First-principles data

orthorhombic Y2Sc2In2GaN7 (No. 44) was studied in DFT-r2SCAN (remark: doubtful: the cell and its end members may not have kept one structure), where its energy relative to the composition-weighted average of Y2Sc2In3N7 and Y2Sc2Ga3N7 in their Imm2 forms equals 20.90 meV atom⁻¹.